Calculated properties

## Mg2Zn3S4Se (Cm), neutral Se-on-S antisite (site 2 of 4), 30-atom cell
PBE0@PBE results
calculated max. energy gap near EF: 3.730 eV
calculated E_gap (HOMO-LUMO): 3.730 eV

## BaHfO2S (P4mm, #99), neutral V_O defect, 30-atom cell
HSE06@PBE results
calculated max. energy gap near EF: 3.022 eV
calculated E_gap (HOMO-LUMO): 1.063 eV

## Cs2O8RbTa (I-42m, #121), F_O defect (7-fold site), 1 in 16
r2SCAN+D3(BJ)-ATM results
calculated max. energy gap near EF: 3.553 eV
calculated E_gap (HOMO-LUMO): 0.160 eV

## ordered Si0.5Ge0.5 (Cm, #8), Ga_Si defect (site 2 of 6), 1 in 18
DFT (r2SCAN) results
calculated max. energy gap near EF: 0.397 eV
calculated E_gap (HOMO-LUMO): 0.000 eV
experimental value: Si0.5Ge0.5 (alloy, amorphous): optical gap = 1.45 eV (film, hydrogenated a-Si,Ge:H, about 50 at.% Ge, glow discharge, Tauc plot)